First-principles data

HSE06 on r2SCAN geometries predicts that an In atom (neighbours O at 2.09, 2.14, 2.15, 2.19, 2.25 and 2.36 Å; nearest metal Ga at 2.97 Å; 5.24 Å from the defect) at an O vacancy holding one H (charge 0; as H on metal; the missing O was bonded to 1 In and 2 Zn; nearest metals Zn at 1.6 Å, Zn at 2.0 Å, In at 2.1 Å, Zn at 3.8 Å and In at 4.0 Å) in a-InGaZnO<sub>4</sub> at a low density of 5.24 g/cm³ (remark: not checked against measurements; a learned potential made the glass; it may ionize in a larger cell; this method's Ga and In couplings were 30 to 70% too small in two measured radicals; the isotropic part lacks core polarization; this form is never the stable one in HSE06) has an isotropic ¹¹⁵In hyperfine coupling of 238 MHz, a principal ¹¹⁵In hyperfine value (smallest in size) of 234 MHz, a principal ¹¹⁵In hyperfine value (middle in size) of 234 MHz and a principal ¹¹⁵In hyperfine value (largest in size) of 245 MHz. HSE06 on r2SCAN geometries predicts that an In atom (neighbours O at 2.09, 2.10, 2.18, 2.21, 2.26 and 2.51 Å; nearest metal Zn at 2.96 Å; 6.87 Å from the defect) at an O vacancy holding one H (charge 0; as H on metal; the missing O was bonded to 3 In and 1 Ga; nearest metals Ga at 1.8 Å, In at 2.3 Å, In at 2.5 Å, In at 2.8 Å and In at 3.5 Å) in amorphous In-Ga-Zn oxide (In:Ga:Zn = 10:1:1) (remark: not checked against measurements; a learned potential made the glass; it may ionize in a larger cell; this method's Ga and In couplings were 30 to 70% too small in two measured radicals; the isotropic part lacks core polarization; this form is never the stable one in HSE06) has an isotropic ¹¹⁵In hyperfine coupling of 149 MHz, a principal ¹¹⁵In hyperfine value (smallest in size) of 144 MHz, a principal ¹¹⁵In hyperfine value (middle in size) of 144 MHz and a principal ¹¹⁵In hyperfine value (largest in size) of 159 MHz. LAK on r2SCAN geometries predicts that an In atom (neighbours O at 2.09, 2.09, 2.16 and 2.24 Å; H at 2.23 Å; nearest metal Ga at 2.83 Å; 2.1 Å from the defect) at an O vacancy with one H 3.0 Å away (charge 0; as H on metal; the missing O was bonded to 2 In, 1 Ga and 1 Zn; the metals nearest to the vacant site are In at 2.0 Å, In at 2.1 Å, In at 2.5 Å, Zn at 2.6 Å and Ga at 3.2 Å) in amorphous phase of In-Ga-Zn-O with 3:1:1 cation stoichiometry (remark: not checked against measurements; a learned potential made the glass; the isotropic part lacks core polarization; this form is never the stable one in HSE06) has an isotropic ¹¹⁵In hyperfine coupling of 1259 MHz, a principal ¹¹⁵In hyperfine value (smallest in size) of 1211 MHz, a principal ¹¹⁵In hyperfine value (middle in size) of 1213 MHz and a principal ¹¹⁵In hyperfine value (largest in size) of 1354 MHz. HSE06 on r2SCAN geometries gives an In atom (neighbours O at 2.16, 2.20, 2.21, 2.21, 2.24 and 2.34 Å; nearest metal Ga at 3.05 Å; 6.21 Å from the defect) at an O vacancy holding one H (charge 0; as H on metal; the missing O was bonded to 1 In and 2 Ga; nearest metals In at 2.1 Å, Ga at 2.1 Å, Ga at 2.2 Å, Ga at 3.1 Å and In at 3.4 Å) in amorphous indium gallium oxide with an atomic In:Ga ratio of 1:1 (remark: not checked against measurements; a learned potential made the glass; this method's Ga and In couplings were 30 to 70% too small in two measured radicals; the isotropic part lacks core polarization; this form is never the stable one in HSE06) an isotropic ¹¹⁵In hyperfine coupling of 110 MHz, a principal ¹¹⁵In hyperfine value (smallest in size) of 108 MHz, a principal ¹¹⁵In hyperfine value (middle in size) of 108 MHz and a principal ¹¹⁵In hyperfine value (largest in size) of 115 MHz. LAK on r2SCAN geometries predicts that an In atom (neighbours O at 2.07, 2.11, 2.12 and 2.29 Å; H at 2.40 Å; nearest metal Zn at 2.90 Å; 1.94 Å from the defect) at an O vacancy with one H 3.5 Å away (charge 0; as H on metal; the missing O was bonded to 2 In, 1 Ga and 1 Zn; the metals nearest to the vacant site are Zn at 1.9 Å, In at 1.9 Å, Zn at 2.7 Å, In at 2.7 Å and In at 3.5 Å) in amorphous phase of In-Ga-Zn-O with 4:1:1 cation stoichiometry (remark: not checked against measurements; a learned potential made the glass; it may ionize in a larger cell; the isotropic part lacks core polarization; this form is never the stable one in HSE06) has an isotropic ¹¹⁵In hyperfine coupling of 1493 MHz, a principal ¹¹⁵In hyperfine value (smallest in size) of 1434 MHz, a principal ¹¹⁵In hyperfine value (middle in size) of 1437 MHz and a principal ¹¹⁵In hyperfine value (largest in size) of 1608 MHz. HSE06 on r2SCAN geometries gives an In atom (neighbours O at 2.06, 2.12, 2.14 and 2.37 Å; nearest metal Zn at 2.80 Å; 1.93 Å from the defect) with the most spin in its sphere at an O vacancy with one H 3.1 Å away (charge 0; as H on metal; the missing O was bonded to 2 Ga and 1 Zn; the metals nearest to the vacant site are In at 1.9 Å, Zn at 2.2 Å, Ga at 2.7 Å, In at 3.0 Å and Ga at 3.1 Å) in amorphous In-Ga-Zn oxide (In:Ga:Zn = 1:1:2) (remark: not checked against measurements; a learned potential made the glass; it may ionize in a larger cell; this method's Ga and In couplings were 30 to 70% too small in two measured radicals; the isotropic part lacks core polarization; this form is never the stable one in HSE06) an isotropic ¹¹⁵In hyperfine coupling of 4380 MHz, a principal ¹¹⁵In hyperfine value (smallest in size) of 4293 MHz, a principal ¹¹⁵In hyperfine value (middle in size) of 4299 MHz and a principal ¹¹⁵In hyperfine value (largest in size) of 4548 MHz. HSE06 on r2SCAN geometries predicts that the metal with the most spin at an O vacancy holding one H (charge 0; with one electron trapped on metals) in amorphous indium zinc oxide with an atomic In:Zn ratio of 5:1 (remark: not checked against measurements; a learned potential made the glass; this method's Ga and In couplings were 30 to 70% too small in two measured radicals; the isotropic part lacks core polarization; such forms are almost never the stable ones; most sites may ionize in a larger cell; some sites ionize in HSE06; some sites have a separate and much higher structure than the next lower charge's) has an isotropic ¹¹⁵In hyperfine coupling (mean over 7 sites where that is In) of 3013 MHz, an isotropic ¹¹⁵In hyperfine coupling (lowest of 7 sites where that is In) of 1282 MHz, an isotropic ¹¹⁵In hyperfine coupling (highest of 7 sites where that is In) of 4424 MHz and a scatter (1σ) of the isotropic ¹¹⁵In hyperfine coupling (over 7 sites where that is In) of 1172 MHz.